Simulation summary

Formula & Space group & Theory & Computed electronic band gap [eV] \\
\hline
monoclinic BeGeO3 & Cc & hybrid DFT (HSE06) & 5.7 \\
trigonal LuCd2InS4 & P-3m1 & DD-r²SCANH with spin-orbit coupling & 2.2 \\